Simulation summary

iPrOH adsorbed on a free monolayer of WSe2, coverage 0.66 per nm², intact / r2SCAN+rVV10 / nearest nonbonded approach of adsorbate H to surface Se 2.92 Å